DFT results

When an O atom (neighbours Zn at 2.04 Å (which has 4 O), In at 2.08 Å (5 O), In at 2.14 Å (5 O), In at 2.16 Å (6 O)) in InGaZnO4 (amorphous, low density, 5.24 g/cm³) (undefected host, quenched structure no. 4, broadening width 1 eV, energies corrected to reproduce the experimental peak in ZnO) is calculated with LAK with a full core hole on r2SCAN geometries (remark: not checked against measurements; a learned potential made the glass), the oxygen K-edge photoabsorption cross section at peak 1 of 2 is 0.98 Mb and the O K-edge absorption cross section at the 2nd of 2 peaks is 0.83 Mb.